[HSE06 hybrid DFT] Cr3Mo2WB6 (C2, no. 5): formation energy = -0.23 eV/atom
[HSE06+D3(BJ)] LuHBr2 (P63/mmc): formation energy = -1.82 eV/atom